At the B3LYP level, ScTaO4 (#115) shows a theoretical min. direct gap of 4.853 eV. According to r2SCAN, Mn2GaSi (#31) (AFM, alternating (100) planes) has a net magnetization of 0.00 μB/atom. At the PET-MAD-S 1.6 (machine-learned potential) level, W2IrPt (#25) (biaxial ε∥ = -0.75%, (100) plane) shows a volume of 14.9 Å³/atom. At the PBE+D3(BJ) level, HfSnS2Se2 (#10) (biaxial ε∥ = +1%, (100) plane) shows a distance from Hf to its farthest first-shell neighbor of 2.728 Å and a lattice strain perpendicular to the (100) planes of -0.901 %. According to PBE, Cd2LiGe (#216) (at a pressure of 3 GPa) has a volume of 18.9 Å³/atom. At the PBEsol level, Cd3SeTe2 (#156) shows a volume of 32.2 Å³/atom. According to PBE+U, TiMnO3F2 (#11) has a lattice parameter a of 3.660 Å, a b lattice parameter of 9.859 Å, a c-axis length of 5.271 Å and an interaxial angle β in the conventional cell of 106.2 deg. At the PET-OMat-S (machine-learned potential) level, Zn5S4Se (I-4m2) (+1.2% biaxial strain in the (001) plane) shows a volume of 21.1 Å³/atom.